crystal & case & functional & remark & result \\
\hline
substitutional B on the Si site 2.8 Å below the Si/Ti-terminated C54-TiSi$_{2}$(131) surface & axis convention a < b < c & BEEF-vdW on rescaled rev-vdW-DF2 geometries & the same calculation in rev-vdW-DF2 missed its lab check on pure metals & reaction energy of B-for-Si substitution by BH$_{3}$ gas, with 3/2 H$_{2}$(g) and solid Si as by-products 0.55 eV; segregation energy ΔE$_{seg}$ referenced to a like site 4.6 Å beneath the surface (negative values favour this site) -0.23 eV \\
As in place of one N atom 2.1 Å below the TiN(100) surface & - & BEEF-vdW on rescaled rev-vdW-DF2 geometries & the same calculation in rev-vdW-DF2 missed its lab check on pure metals & substitution energy (As taken from gaseous AsH3 minus 3/2 H2, N returned to gaseous NH3 minus 3/2 H2) 4.45 eV \\
Ru(10$\bar{1}$0) with one top-layer Ru atom replaced by S & - & RPBE on rescaled rev-vdW-DF2 geometries & the same calculation in rev-vdW-DF2 missed its lab check on pure metals; metastable, as the impurity lies lower away from the site & S_Ru defect formation energy with chemical potentials from gas-phase H$_{2}$S minus H$_{2}$ for S and the elemental solid for Ru -0.70 eV; segregation energy ΔE$_{seg}$ referenced to a like site 4.6 Å beneath the surface (negative values favour this site) -3.10 eV \\
Ga_Si in CoSi$_{2}$(111) (Si termination, depth 1.5 Å) & - & RPBE on rescaled rev-vdW-DF2 geometries & the same calculation in rev-vdW-DF2 missed its lab check on pure metals; the thin clean slab is slightly more stable with its upper planes slid & reaction energy of Ga-for-Si substitution by GaH$_{3}$ gas, with 3/2 H$_{2}$(g) and solid Si as by-products -0.39 eV; segregation energy ΔE$_{seg}$ referenced to a like site 6.1 Å beneath the surface (negative values favour this site) 0.09 eV \\
Cu in place of one Ni atom 0.7 Å below the Si-terminated NiSi2(111) surface & - & rev-vdW-DF2 & this method missed its lab check on pure metals & energy to replace one nickel atom with copper, using solid copper and ferromagnetic solid nickel as reservoirs 1.47 eV; segregation energy ΔE$_{seg}$ referenced to a like site 3.8 Å beneath the surface (negative values favour this site) -0.36 eV \\
Mo_Sc in Al$_{3}$Sc(111) (Al/Sc-terminated, site depth 2.6 Å) & - & rev-vdW-DF2 & this method missed its lab check on pure metals; run without spin, though it may be magnetic & reaction energy ΔE for host + Mo(s) → Mo-substituted host + Sc(s) 1.04 eV; segregation energy ΔE$_{seg}$ referenced to a like site 4.9 Å beneath the surface (negative values favour this site) -0.44 eV \\
Ga in place of one Co atom 4.3 Å below the Co/Si-terminated CoSi(100) surface & - & BEEF-vdW on rescaled rev-vdW-DF2 geometries & the same calculation in rev-vdW-DF2 missed its lab check on pure metals; the clean slab may be magnetic & formation energy of substitutional Ga on the Co site relative to GaH$_{3}$(g) − 3/2 H$_{2}$(g) and ferromagnetic Co(s) 1.19 eV \\
Ir on W's site in amorphous Ta40W35Si25 & mean over sites & RPBE on r2SCAN geometries & not checked against measurements; a learned potential made the glass; only 2 sites gave a value & substitutional defect formation energy (bulk Ir and bulk W reservoirs) -1.19 eV \\
Sn in place of one Al atom 4.1 Å below the Al/Co-terminated CoAl(110) surface & - & r2SCAN+rVV10 on rescaled rev-vdW-DF2 geometries & the same calculation in rev-vdW-DF2 missed its lab check on pure metals; the slab may have a lower magnetic state & impurity formation energy E$_{form}$ for Sn in place of Al, relative to the elemental solids α-Sn and Al 2.12 eV \\
one Sb atom filling a single Al vacancy in the top atomic layer of the Al-terminated (100) facet of RuAl & - & BEEF-vdW on rescaled rev-vdW-DF2 geometries & the same calculation in rev-vdW-DF2 missed its lab check on pure metals & reaction energy of Sb-for-Al substitution by SbH$_{3}$ gas, with 3/2 H$_{2}$(g) and solid Al as by-products -1.34 eV; segregation energy ΔE$_{seg}$ referenced to a like site 5.8 Å beneath the surface (negative values favour this site) -1.06 eV \\
one palladium atom incorporated on the nickel sublattice of NiSi at 0.5 Å below the Ni/Si-terminated (111) face & indexed with b < a < c & rev-vdW-DF2 & this method missed its lab check on pure metals & energy to replace one nickel atom with palladium, using solid palladium and ferromagnetic solid nickel as reservoirs -0.17 eV; segregation energy ΔE$_{seg}$ referenced to a like site 4.0 Å beneath the surface (negative values favour this site) -0.39 eV \\
C_Si in IrSi(011) (Si termination, depth 4.5 Å) & indexed with b < a < c & rev-vdW-DF2 & this method missed its lab check on pure metals & substitution energy of C for Si (C referenced to gas-phase CH$_{4}$ minus 2 H$_{2}$, Si to solid Si) 4.97 eV \\
I in place of one Rh atom 2.3 Å below the Al/Rh-terminated RhAl(110) surface & - & RPBE on rescaled rev-vdW-DF2 geometries & the same calculation in rev-vdW-DF2 missed its lab check on pure metals; metastable, as a structure with a displaced host atom lies over 1 eV lower & substitutional formation energy E$_{f}$ (μ_I from gaseous HI minus 1/2 H$_{2}$, μ_Rh from bulk solid Rh) 6.06 eV; segregation energy ΔE$_{seg}$ referenced to a like site 4.3 Å beneath the surface (negative values favour this site) -1.25 eV \\
Ge_Ti substitutional defect in amorphous Ti$_{42}$C$_{17}$N$_{41}$ & mean of the per-site values & PBEsol on r2SCAN geometries & not checked against measurements; a learned potential made the glass & substitutional defect formation energy (bulk Ge and bulk Ti reservoirs) 4.52 eV \\
Ag_Pd in Pd(100) (site depth 1.9 Å) & - & rev-vdW-DF2 & this method missed its lab check on pure metals & reaction energy ΔE for host + Ag(s) → Ag-substituted host + Pd(s) -0.04 eV; segregation energy ΔE$_{seg}$ referenced to a like site 3.9 Å beneath the surface (negative values favour this site) -0.03 eV \\
Si-terminated tetragonal MoSi$_{2}$(112) surface with one Si atom at 2.5 Å depth replaced by F & - & BEEF-vdW on rescaled rev-vdW-DF2 geometries & the same calculation in rev-vdW-DF2 missed its lab check on pure metals & substitutional formation energy E$_{f}$ (μ_F from gaseous HF minus 1/2 H$_{2}$, μ_Si from bulk solid Si) 3.37 eV; segregation energy ΔE$_{seg}$ referenced to a like site 4.4 Å beneath the surface (negative values favour this site) -0.18 eV \\
Zn_Rh in Rh(100) (site depth 1.8 Å) & - & BEEF-vdW on rescaled rev-vdW-DF2 geometries & the same calculation in rev-vdW-DF2 missed its lab check on pure metals & reaction energy ΔE for host + Zn(s) → Zn-substituted host + Rh(s) -0.55 eV; segregation energy ΔE$_{seg}$ referenced to a like site 3.7 Å beneath the surface (negative values favour this site) -0.14 eV \\
F in place of one Mo atom 0.7 Å below the stepped Mo(321) surface & F relaxes off the site & r2SCAN+rVV10 on rescaled rev-vdW-DF2 geometries & the same calculation in rev-vdW-DF2 missed its lab check on pure metals; metastable, as the impurity lies lower away from the site & substitutional formation energy E$_{f}$ (μ_F from gaseous HF minus 1/2 H$_{2}$, μ_Mo from bulk solid Mo) 0.05 eV; segregation energy ΔE$_{seg}$ referenced to a like site 4.0 Å beneath the surface (negative values favour this site) -3.71 eV \\
Ti_Ir in IrAl(110) (Al/Ir-terminated, site depth 0.3 Å) & - & BEEF-vdW on rescaled rev-vdW-DF2 geometries & the same calculation in rev-vdW-DF2 missed its lab check on pure metals & reaction energy ΔE for host + Ti(s) → Ti-substituted host + Ir(s) 0.50 eV; segregation energy ΔE$_{seg}$ referenced to a like site 4.4 Å beneath the surface (negative values favour this site) -1.12 eV \\
Sb_Si in PtSi(011) (Si termination, depth 5.1 Å) & indexed with b < a < c & rev-vdW-DF2 & this method missed its lab check on pure metals & reaction energy of Sb-for-Si substitution by SbH$_{3}$ gas, with 3/2 H$_{2}$(g) and solid Si as by-products 0.08 eV \\
Mo substituting for one Ir atom 2.2 Å beneath the stepped Ir(211) surface & - & BEEF-vdW on rescaled rev-vdW-DF2 geometries & the same calculation in rev-vdW-DF2 missed its lab check on pure metals & reaction energy ΔE for host + Mo(s) → Mo-substituted host + Ir(s) -1.34 eV; segregation energy ΔE$_{seg}$ referenced to a like site 4.6 Å beneath the surface (negative values favour this site) -0.28 eV \\
one sulfur atom incorporated in delta-phase Ni$_{2}$Si at the nickel lattice site 4.4 Å below the (100) surface terminated by nickel & indexed with b < a < c & rev-vdW-DF2 & this method missed its lab check on pure metals; the clean slab may be magnetic & substitution energy E$_{sub}$ with μ_S = E(H$_{2}$S) − E(H$_{2}$) in the gas phase and μ_Ni from FM bulk Ni 2.72 eV \\
Ru replacing one Rh atom at a depth of 3.3 Å in Si-terminated RhSi(011) (MnP structure) & indexed with b < a < c & RPBE on rescaled rev-vdW-DF2 geometries & the same calculation in rev-vdW-DF2 missed its lab check on pure metals & reaction energy ΔE for host + Ru(s) → Ru-substituted host + Rh(s) 0.58 eV \\
single Ge_Al defect in the first atomic layer of NiAl(110) (Al/Ni termination) & - & RPBE on rescaled rev-vdW-DF2 geometries & the same calculation in rev-vdW-DF2 missed its lab check on pure metals & reaction energy ΔE for host + Ge(s) → Ge-substituted host + Al(s) 0.22 eV; segregation energy ΔE$_{seg}$ referenced to a like site 4.2 Å beneath the surface (negative values favour this site) -0.87 eV \\
Ag_Si in NbSi$_{2}$(10$\bar{1}$2) (Si termination, depth 0.4 Å) & - & RPBE on rescaled rev-vdW-DF2 geometries & the same calculation in rev-vdW-DF2 missed its lab check on pure metals & reaction energy ΔE for host + Ag(s) → Ag-substituted host + Si(s) 0.98 eV; segregation energy ΔE$_{seg}$ referenced to a like site 4.1 Å beneath the surface (negative values favour this site) -1.50 eV \\
Ag in place of one Cu atom 3.6 Å below the Cu(100) surface & - & RPBE on rescaled rev-vdW-DF2 geometries & the same calculation in rev-vdW-DF2 missed its lab check on pure metals & reaction energy ΔE for host + Ag(s) → Ag-substituted host + Cu(s) 0.42 eV; segregation energy ΔE$_{seg}$ referenced to a like site 5.4 Å beneath the surface (negative values favour this site) 0.00 eV \\
single Rh_Al defect 4.7 Å beneath the Al-terminated (001) surface of θ-CuAl$_{2}$ & - & RPBE on rescaled rev-vdW-DF2 geometries & the same calculation in rev-vdW-DF2 missed its lab check on pure metals & reaction energy ΔE for host + Rh(s) → Rh-substituted host + Al(s) -0.89 eV \\
Ga in place of one Ta atom 0.8 Å below the Si-terminated TaSi2(10-12) surface & Ga relaxes off the site & BEEF-vdW on rescaled rev-vdW-DF2 geometries & the same calculation in rev-vdW-DF2 missed its lab check on pure metals & reaction energy of Ga-for-Ta substitution by GaH$_{3}$ gas, with 3/2 H$_{2}$(g) and solid Ta as by-products 0.34 eV; segregation energy ΔE$_{seg}$ referenced to a like site 4.2 Å beneath the surface (negative values favour this site) -2.33 eV \\
one copper atom incorporated on the tungsten sublattice of tetragonal WSi$_{2}$ at 3.1 Å below the silicon-terminated (112) face & - & BEEF-vdW on rescaled rev-vdW-DF2 geometries & the same calculation in rev-vdW-DF2 missed its lab check on pure metals & reaction energy ΔE for host + Cu(s) → Cu-substituted host + W(s) 1.97 eV; segregation energy ΔE$_{seg}$ referenced to a like site 5.1 Å beneath the surface (negative values favour this site) -0.46 eV \\
In substituting for one Al atom at a depth of 2.7 Å in Al-terminated γ-TiAl(110) & orientation given in four-atom-cell notation & r2SCAN+rVV10 on rescaled rev-vdW-DF2 geometries & the same calculation in rev-vdW-DF2 missed its lab check on pure metals; the slab may have a lower magnetic state & reaction energy of In-for-Al substitution by InH$_{3}$ gas, with 3/2 H$_{2}$(g) and solid Al as by-products -1.54 eV; segregation energy ΔE$_{seg}$ referenced to a like site 5.5 Å beneath the surface (negative values favour this site) -0.01 eV \\
W_Ta in Ta(110) (site depth 2.2 Å) & - & rev-vdW-DF2 & this method missed its lab check on pure metals & reaction energy ΔE for host + W(s) → W-substituted host + Ta(s) -0.15 eV; segregation energy ΔE$_{seg}$ referenced to a like site 4.6 Å beneath the surface (negative values favour this site) 0.06 eV \\
Mo$_{3}$Si(110) slab with one In atom substituted at the Mo site 1.5 Å below its Si-terminated surface & off-site relaxation of In & r2SCAN+rVV10 on rescaled rev-vdW-DF2 geometries & the same calculation in rev-vdW-DF2 missed its lab check on pure metals & reaction energy of In-for-Mo substitution by InH$_{3}$ gas, with 3/2 H$_{2}$(g) and solid Mo as by-products -0.68 eV; segregation energy ΔE$_{seg}$ referenced to a like site 4.1 Å beneath the surface (negative values favour this site) -1.50 eV \\